Formula & Symmetry & Functional & Computed band gap [eV] \\
\hline
SrPbSeO6 & P312 & optB86b-vdW & 1.40 \\